Task: estimate the r2SCAN + Landauer transport result for zinc on the Sc sublattice at the Σ5 (210)[001] symmetric tilt grain boundary in L1₂-ordered Al₃Sc (0.89 solute atoms per nm²) (remark: this method missed its lab check on pure metals' clean boundaries; may not be converged).
Answer: specific resistance added to the clean boundary's 0.16 fΩ m², specific resistance 1.69 fΩ m², mean electron reflection probability 49.4 % and Landauer conductance per area 0.2915 ×10¹⁵ S/m²

Q: What does ωB97M-V/SMD//B3LYP-D4 with no outer waters give for aqueous [Hf(O2)(OH)4(H2O)]²⁻ (distorted pentagonal bipyramidal, singlet, ligand bound by 2 O; ligand, in any protonation state: peroxide)?
A: The intrinsic atomic orbital charge on Hf is 1.59 e, the intrinsic atomic orbital charge on the O2 ligand is -1.25 e, the mean intrinsic atomic orbital charge per hydroxide ligand is -0.62 e, the intrinsic atomic orbital charge on the water ligand is 0.13 e and the intrinsic atomic orbital charge on the most positive H is 0.424 e.

Task: estimate the r2SCAN on r2SCAN+rVV10 geometries result for a C atom (in C4H10Ga; bonded to 3 H and C; one of 2 alike) of reacted GaEt3 (split into C4H10Ga (on O) and C2H5 (on Si)) on dried amorphous SiO2, with strained, exposed Si and 1.4 free OH per nm² (coverage 0.69 per nm²) (remark: one small patch, and a learned potential made the glass; the surface is metastable, as it has a lower form; other products may be lower).
Answer: Bader charge of C (ground state) 0.03 e, Bader charge of C (with the core hole, counting its charge) -1.11 e, adsorbate's gain of Bader electrons with the core hole (which overstates the charge transfer) 0.09 and range of the initial-state C 1s shifts over the like atoms (highest less lowest) 0.16 eV

Task: estimate the DFT-r2SCAN result for a Zn atom (neighbours O at 1.92, 1.94, 2.03 and 2.14 Å; H at 1.83 Å; nearest metal Zn at 2.79 Å; 1.83 Å from the defect) at interstitial H (charge 0; as H on metal; nearest metals Zn at 1.7 Å, Zn at 1.8 Å, Zn at 1.9 Å, Zn at 2.8 Å and Zn at 3.5 Å) in a-Ga-Zn-O (cation ratio Ga:Zn = 1:2) (remark: a learned potential made the glass; the structure isn't a minimum in HSE06; this form is never the stable one in HSE06).
Answer: net s spin on the atom (in its PAW sphere) -0.002 electrons, net p spin on the atom (in its PAW sphere) 0.002 electrons and net d spin on the atom (in its PAW sphere) 0.033 electrons

Q: What does r2SCAN on r2SCAN+rVV10 geometries give for an O atom (in C5MoO5; bonded to C; O-C 1.13 Å) of reacted Mo(CO)6 (split into C5MoO5 (on Ir and O) and CO (on Ir)) on Ir(111)-(2×2) with 0.25 ML of O in fcc sites (coverage 0.98 per nm²) (remark: other products may be lower)?
A: The Bader charge of O (ground state) is -1.07 e.

Q: What does a collision-limit estimate on ωB97M(2)//PBE0-D3(BJ) give for the gas-phase reaction TiCp2(NMe2)2 → TiCp2(NMe2) + NMe2 (remark: not checked against measurements)?
A: The log10 of an upper bound on the high-pressure rate constant in s⁻¹ (200 °C) is -1.7, the log10 of an upper bound on the high-pressure rate constant in s⁻¹ (300 °C) is 2.1 and the log10 of an upper bound on the high-pressure rate constant in s⁻¹ (400 °C) is 4.7.

Task: estimate the PBEsol ΔSCF on r2SCAN geometries result for the complex formed by a vacant O site and a vacant Hf site in hafnon (hafnium(IV) silicate) (charge -2, atom: Hf with 7 O at 1.97 to 2.42 Å, 2.3 Å from the defect) (remark: such values missed their lab check, which had only other elements; the frozen core may make Hf's shifts 10 to 20% too large).
Answer: core-level Hf 4f binding-energy shift (relative to the perfect crystal) -0.40 eV

Task: estimate the PBE0-D3(BJ) on r2SCAN+rVV10 geometries result for the reaction Si-N + H2 → Si-H + H-N of one molecule with one Si-N bond in silicon-rich hydrogenated amorphous silicon nitride (SiN:H) with 13% H (modelled as Si52N56H16) (at one 1.75 Å bond picked as typical, with the attacked Si bonded to 4 N, and the leaving N to 3 Si at angles of 125° and 127° to the bond) (remark: not checked against measurements; the glass is a bond-switching model).
Answer: energy of the molecule beside the bond before it reacts (relative to the free gas and the empty glass) -0.19 eV

Task: estimate the r2SCAN ΔSCF on r2SCAN+rVV10 geometries result for a Si atom (in C2H6Si; bonded to 2 C, and to 2 Al of the surface) of the adsorbed product of the step SiMe3* → SiMe2* + Me* (earlier: SiMe3(NMe2) dissociates at its bond to NMe2) on pristine aluminum (111) substrate (coverage 0.91 per nm²) (remark: its lab check passed, but had no case like this; the product may have lower forms).
Answer: core-level Si 2p3/2 binding energy (from the Fermi level, calibrated to one measured line) 99.10 eV

Q: What does CCSD(T)//ωB97X-D3(BJ) give for WOCl → WO + Cl (gas phase) (remark: not checked against measurements; some of this molecule's thresholds have a large triples correction; a ground state's spin is unsure)?
A: The bond dissociation energy at 0 K is 4.36 eV.

Q: What does DFT-r2SCAN give for a Ga atom (bonded to 4 O at 1.78 to 1.95 Å) in amorphous Ga₂O₃ (defect-free, quenched sample 2) (remark: such values missed their lab check; a learned potential made the glass)?
A: The quadrupole coupling C_Q of ⁷¹Ga is 24.4 MHz and the field-gradient asymmetry η is 0.38.

Q: What does B3LYP-D4/C-PCM give for the aqueous oxidation of the Si-Si bond of SiH2(OH)-SiH2F (a cluster model of silicon) by H2O2 (3 further explicit waters, etchant at 1 mol/L, multistep oxidation) (remark: this method missed its lab check)?
A: The Gibbs energy rise at 25 °C (between the two points that set ωB97M-V's barrier) is 57.0 kJ/mol.